Simulation summary

| crystal | case | theory | remark | (1+/1-) charge transition level below the CBM [eV] |
|---|---|---|---|---|
| N_O in low-density a-InGaZnO4 (5.53 g/cm³) | 4-fold O site, pre-defect In–O distances 2.13/2.16/2.22/2.34 Å | HSE06 (relaxed in HSE06) | a learned potential made the glass; not checked against measurements, and a related check on crystals missed; the RPA puts such levels lower in energy; one site in one model | 0.97 |